DFT results

Q: What does r²SCAN+U shifted to the HSE06 gap give for USr2KO5 in Immm?
A: The refractive index at 589 nm (along a) is 1.86, the refractive index at 589 nm (along b) is 1.85 and the refractive index at 589 nm (along c) is 1.94.